DFT results

NiNb29N50 (nickel niobium nitride) [Amm2]; r²SCAN; magnetic moment per atom 0.00 μ_B/atom
Li2GdSiO3N [Cm]; r²SCAN (remark: the magnetic order is undecided); magnetic moment per atom 0.00 μ_B/atom
Mg3W2TeO12 [P2/c]; HSE; magnetic moment per atom 0.00 μ_B/atom
2H-vanadium(IV) selenide; rev-vdW-DF2 (remark: the magnetic order is undecided); magnetic moment per atom 0.29 μ_B/atom
SrPbS2 (strontium lead sulfide) [R-3m]; r2SCAN+rVV10; magnetic moment per atom 0.00 μ_B/atom
HgOS [P1]; r2SCAN+rVV10; magnetic moment per atom 0.00 μ_B/atom
BaGa2Si2Se8 [P422]; r2SCAN+rVV10; magnetic moment per atom 0.00 μ_B/atom
Cr2ZrTe4 (chromium zirconium telluride) [P31m]; r2SCAN+rVV10; magnetic moment per atom 0.00 μ_B/atom
Mo2AlC (molybdenum aluminum carbide) [P-6m2]; r²SCAN; magnetic moment per atom 0.00 μ_B/atom
Ag47S24I [P2/m]; r2SCANh; magnetic moment per atom 0.00 μ_B/atom
LiTi2Ta3N6 (lithium titanium tantalum nitride) [P63/mcm]; r²SCAN; magnetic moment per atom 0.00 μ_B/atom
GaSbTe2 [Pnma]; r2SCAN+rVV10; magnetic moment per atom 0.00 μ_B/atom